Calculated properties

Task: estimate the PBE+D3(BJ) result for CsRb5O6 in Imm2.
Answer: formation energy -1.09 eV/atom